| Formula | Symmetry | Case | Functional | Surface energy [J m⁻²] |
|---|---|---|---|---|
| Li2SiS3 | Cmc21 | (100) surface | r²SCAN+rVV10 | 0.4 |